Computed values

Within r2SCAN+U, orthorhombic VNbO4 (#35) is found to have a Neel temperature of 43 K, a mean field temperature of 63 K, a Curie Weiss temperature of 19 K, a magnon bandwidth of 26 meV, a fastest magnon speed of 6.0 km/s and a slowest magnon speed of 1.5 km/s.